Simulation summary

rhombohedral KBiSSe (space group R3m) was studied in PBEsol on HSE06 bands + spin-orbit coupling, where its electron mobility at 300 K (mean over directions) equals 78.34 cm²/(V s), its electron mobility at 300 K (in the basal plane) equals 104.5 cm²/(V s) and its electron mobility at 300 K (along c) equals 26.06 cm²/(V s).